When a Sb dopant on an Y site in cubic yttrium oxide (charge -3, spin 1/2, on the Y site with 6 O at a mean 2.28 Å, about C2 symmetry, nucleus: Y with 6 O at 2.18 to 2.37 Å, 3.29 Å from the atom with the most spin, mean of 2 alike) is calculated with DD-PBE0 on HSE06 geometries (remark: this charge is never the stable one), the net spin on the atom (in its Voronoi cell) is 0.032 electrons.
When a H–Mg defect pair (H<sub>i</sub>–Mg<sub>Hf</sub>) in hafnium oxide (HfO<sub>2</sub>) (Pca2<sub>1</sub>, no. 29) (charge 0, spin 1/2, about C1 symmetry, nucleus: Hf with 7 O at 2.02 to 2.27 Å, 2.27 Å from the atom with the most spin) is calculated with PBEsol on HSE06 geometries (remark: this charge is never the stable one; the electron may be partly the host's own), the net spin on the atom (in its Voronoi cell) is -0.009 electrons.
We ran r²SCAN on Mo_i in amorphous ZrO<sub>2</sub> (q = +1, ensemble mean over amorphous models, lowest-energy site in each) (remark: a learned potential made the glass; charge or spin leaves the guest in some cells) and found that its Bader charge of Mo is 1.35 e and its net spin moment is 1.7 μB.
When chd adsorbed on Ru(0001) precovered with 1.9 chd per nm² (1.59 nm² cell, chd: 1,3-cyclohexadiene) is calculated with rev-vdW-DF2, the net Bader charge on the adsorbate is -0.44 e, the work function change on adsorption is -0.19 eV and the highest harmonic wavenumber of the adsorbate is 3029 cm-1.
When an O-vacancy defect near the HfO<sub>2</sub>(100) (orthorhombic)/SiO<sub>2</sub> (amorphous) interface (at a depth of 0.6 Å in amorphous SiO<sub>2</sub> from interface 1, with 1 Hf and 1 Si nearest neighbors) is calculated with TASK (remark: one site in one model; a metastable level in HSE06; the carrier is trapped on other atoms nearby; not converged with the cell's size; the same calculation in HSE06 missed its lab check), the transition level above valence band of orthorhombic HfO2 (-1/-2) is 5.31 eV.
When a free-standing (101) film of 6 cation layers cut from anatase (I41/amd) TiO2 (2×1 cell, bare, doped with 1 La for Ti and 1 interstitial H per 39 Å² cell, dopants in the second cation layer) is calculated with one-shot HSE06 on r²SCAN+rVV10 orbitals and geometries (remark: the same calculation in r2SCAN+rVV10 missed its lab check), the segregation energy from the film's middle (negative if favorable) is 0.028 eV per La.
We ran r²SCAN+rVV10 on Hf(NEtMe)4 adsorbed on hydroxylated β-Ga2O3(010), with 5.8 terminal OH and 5.8 bridging OH per nm² (molecular adsorbate, areal density 0.49 nm⁻²) (remark: at best metastable, as a reacted form is lower in r2SCAN+rVV10) and found that its net Bader charge on the adsorbate is 0.15 e and its vacuum level shift on adsorption is -0.11 eV.
When InGaZnO4 (R3m) with Ta on 6.25% of the Zn sites (7.7×10²⁰ cm⁻³) (crystal with Ga and Zn in separate layers, periodic array of neutral dopants, at the undoped r2SCAN lattice, site symmetry m, no spin-orbit coupling) is calculated with TASK on r²SCAN geometries (remark: the same calculation in HSE06 missed its lab check), the Fermi level above the valence band edge is 4.213 eV, the rise of the absorption edge is 1.567 eV, the optical effective mass of the electrons is 0.662 m_e and the unscreened plasma energy is 2.19 eV.
We ran HSE06 on r²SCAN geometries on the recoil ejection of AlCl from the surface of initially bare α-Al2O3(0001), then modified (O replaced by 2 Cl: 2.9 per nm²) (kick along the outward normal to the group fragment of 1 Al and 1 Cl as a whole with ligands that it shared with its neighbours, which has 3 Al-O and 1 Cl-Al bonds to the surface and whose Al lies 2.31 Å below the highest atom, 1.37 nm² cell at 0 K) (remark: not checked against measurements) and found that its frozen-atom removal energy (to take neutral fragment of 1 Al and 1 Cl far away with every atom frozen) is 11.64 eV.
When the reaction Cu(P(CH3)3)(acac)* → Cu(P(CH3)3)* + acac* on Al/Cu-terminated θ-CuAl2(101) (acac: acetylacetonate) is calculated with harmonic transition-state theory on RPBE//rev-vdW-DF2 (remark: no saddle, as the path falls straight to the products), the log10 of the forward rate constant in s⁻¹ (200 °C) is 10.0, the log10 of the forward rate constant in s⁻¹ (300 °C) is 10.4, the log10 of the forward rate constant in s⁻¹ (400 °C) is 10.6, the log10 of the backward rate constant in s⁻¹ (300 °C, per site at unit coverages) is -0.4 and the log10 of the reaction probability per collision from the gas (300 °C) is -1.2.
When a Ge atom (bonded to 4 Mo of the surface) of reacted GeCl4 (split into Ge (on Mo) and 4 × Cl (on Mo)) on uncovered (110) face of molybdenum (θ = 0.89 nm⁻²) is calculated with r²SCAN ΔSCF on r²SCAN+rVV10 geometries (remark: its lab check passed, but had no case like this; a 3p hole stands in for the 3d one; other products may be lower), the core-level Ge 3d5/2 binding energy (from the Fermi level, calibrated to one measured line) is 27.80 eV.
When a vacancy–As defect pair (Vac<sub>Ge</sub>–As<sub>Ge</sub>) in germanium (Ge) (at the measured lattice, charge 0, spin 1/2, about Cs symmetry, nucleus: As with 3 Ge at 2.48 Å, part of the defect, 3.62 Å from the atom with the most spin) is calculated with PBEsol on HSE06 geometries (remark: probably depends on the cell's size; sensitive to the k-mesh; rough, as it's sensitive to the k-mesh; the isotropic part lacks core polarization; in a test radical the isotropic part was over 25% off the all-electron value), the isotropic ⁷⁵As hyperfine coupling a is -0.84 MHz and the axial ⁷⁵As hyperfine coupling b (A∥ = a + 2b) is 0.46 MHz.
When (Mg, Hf) co-doped layered hexagonal GaN with 16.7% Mg and 16.7% Hf on the cation sites, layers held flat (in-plane lattice fixed to that of wurtzite (0001) at 0% biaxial strain, one Ga<sub>32</sub>Mg<sub>8</sub>Hf<sub>8</sub>N<sub>48</sub> special quasirandom structure) is calculated with r²SCAN+rVV10, the effective coordination number of Ga is 3.2, the mean bond length of Ga is 1.870 Å, the effective coordination number of Mg is 3.5, the mean bond length of Mg is 1.992 Å, the effective coordination number of Hf is 4.1 and the mean bond length of Hf is 2.033 Å.
When solid Tb(thd)3(C7H10N2) (C7H10N2 has SMILES CN(C)c1ccncc1) (molecular lattice, space group P21, primitive-cell Z = 2) is calculated with rev-vdW-DF2, the mean Tb-O bond length is 2.302 Å, the mean Tb-N bond length is 2.514 Å, the shortest intermolecular C-H contact is 2.68 Å, the shortest intermolecular H-H contact is 2.13 Å, the shortest intermolecular C-C contact is 3.39 Å and the shortest intermolecular Tb-C contact is 4.27 Å.
When an O–Mg defect pair (O<sub>N</sub>–Mg<sub>B</sub>) in hexagonal boron nitride (at the measured lattice, charge +1, spin 1/2, about Cs symmetry, nucleus: N with 2 B at 1.42 to 1.43 Å and 1 Mg at 1.95 Å, with the most spin, mean of 2 alike) is calculated with PBEsol on HSE06 geometries, the isotropic ¹⁴N hyperfine coupling a is 31.8 MHz, the axial ¹⁴N hyperfine coupling b (A∥ = a + 2b) is 18.3 MHz, the quadrupole coupling eQVzz/h of ¹⁴N is 1.74 MHz and the net spin on the atom (in its Voronoi cell) is 0.362 electrons.
We ran harmonic transition-state theory on rev-vdW-DF2 on SiFN(CH<sub>3</sub>)<sub>2</sub>* dissociation into N(CH<sub>3</sub>)<sub>2</sub>* + SiF* on the silicon-terminated (210) surface of HfSi (b < c < a setting) (remark: this method missed its lab check on barriers; the saddle has no imaginary mode on a rigid slab) and found that its log10 of the forward rate constant in s⁻¹ (200 °C) is 3.1, its log10 of the forward rate constant in s⁻¹ (300 °C) is 5.1, its log10 of the forward rate constant in s⁻¹ (400 °C) is 6.5 and its log10 of the backward rate constant in s⁻¹ (300 °C, per site at unit coverages) is 10.5.
We ran HSE06-D3(BJ)//r²SCAN+rVV10 with a ωB97M-V cluster correction on the reaction N-H* + PO(OMe)3 → N-PO(OMe)2* + MeOH (first ligand exchange) on β-Si<sub>3</sub>N<sub>4</sub>(0001) functionalized with 6.0 NH<sub>2</sub> and 6.0 NH per square nanometer (simulation cell of area 1.50 nm²) (remark: not checked against measurements) and found that its adsorption energy before reaction (negative if bound) is -0.69 eV, its reaction energy (from the separated reactants to the separated products) is -0.36 eV, its reaction energy (from the separated reactants to the adsorbed products, before desorption) is -0.73 eV and its desorption energy of the gaseous product is 0.38 eV.
When an In dangling bond (back-bonded to two P and one O) near the Al<sub>2</sub>O<sub>3</sub>/In-terminated InP(001) interface (0.4 Å into the InP from interface 2, the lower cation-terminated (001) face of InP against Al2O3, total charge 0, reaction: In• + HCl → In-Cl + H) is calculated with RPBE (remark: one path at one site in one model; the released atom ends up bonded, not free; may include a change elsewhere in the stack; not checked against measurements), the energy of the initial state relative to the neutral dangling bond alone and HCl in the gas is 1.00 eV, the energy of the transition state relative to the neutral dangling bond alone and HCl in the gas is 1.27 eV and the energy of the final state relative to the neutral dangling bond alone and HCl in the gas is -0.19 eV.
We ran r²SCAN+rVV10 on the etch step (*Si)(*SiH)Si(OH)2 + HF(g) → (*Si)SiF(OH)2 + *SiH2 (HF breaking the Si-Si chain bond; once the site has reacted with 1 H2O) on Si(110), with one H on each top Si atom (1.25 nm² cell) (remark: its k-points omit Γ, so the gap may be too wide) and found that its highest occupied level of the slab (before the step, relative to vacuum) is -5.18 eV and its lowest unoccupied level of the slab (before the step, relative to vacuum) is -3.14 eV.
We ran RPBE-D3//r²SCAN+rVV10 on aniline adsorbed on GaN(10-10), with one F on each top Ga and one H on each top N (coverage 1.01 per nm², intact) (remark: not checked against measurements) and found that its adsorption energy (negative if bound) is -0.82 eV.
We ran PBEsol on HSE06 geometries on a Ti–Be defect pair (Ti<sub>Al</sub>–Be<sub>Al</sub>) in aluminum nitride (AlN) (spin-1/2 center with charge -1, near-Cs symmetry) and found that its net spin on all the Al atoms is 0.10 electrons, its net spin on all the Be atoms is 0.00 electrons, its net spin on all the N atoms is 0.11 electrons and its net spin on all the Ti atoms is 0.79 electrons.
When a N–N defect pair (N<sub>O</sub>–N<sub>O</sub>) in monoclinic zirconia (charge +3, spin 1/2, on the O site with 3 Zr at a mean 2.09 Å and the O site with 3 Zr at a mean 2.09 Å, about C1 symmetry, nucleus: Zr with 5 O at 2.01 to 2.13 Å and 2 N at 2.30 to 2.36 Å, 2.3 Å from the atom with the most spin) is calculated with DD-PBE0 on HSE06 geometries (remark: the isotropic part lacks core polarization), the axial ⁹¹Zr hyperfine coupling b (A∥ = a + 2b) is -11.2 MHz.
When cobalt at the coincidence-lattice interface of rhodium (111) with the nitrogen-terminated (0001) face of WC-type TaN (solute replacing the most open Rh atom, one per 1.00 nm², 16:13 surface-cell coincidence, 13.9° rotation, strain on TaN 1.5% and 1.5%) is calculated with r²SCAN (remark: not checked against measurements; an idealized interface, with no sites tried inside the TaN), the segregation energy from a substitutional site in bulk Rh (negative if bound) is -0.09 eV.
When gaseous AsEt2 (name: diethylarsenic) is calculated with G0W0@ωB97X-D3(BJ)//ωB97X-D3(BJ) (remark: not checked against measurements), the binding energy of occupied level 1 (counted from the highest, with levels of like energy grouped) is 7.9 eV, the binding energy of occupied level 2 (counted from the highest, with levels of like energy grouped) is 9.2 eV, the binding energy of occupied level 3 (counted from the highest, with levels of like energy grouped) is 9.6 eV, the binding energy of occupied level 4 (counted from the highest, with levels of like energy grouped) is 10.5 eV, the binding energy of occupied level 5 (counted from the highest, with levels of like energy grouped) is 12.5 eV and the binding energy of occupied level 6 (counted from the highest, with levels of like energy grouped) is 12.9 eV.